DFT results

r2SCAN+rVV10 predicts that dolomite-type MgSn(BO3)2 has a r2SCAN Boltzmann-transport lattice thermal conductivity κl along the best-conducting direction at 300 K of 19.26 W/m·K. r2SCAN+rVV10 gives Bi2SeS2 in R-3m a r2SCAN Boltzmann-transport lattice thermal conductivity κl along the best-conducting direction at 300 K of 2.94 W/m·K.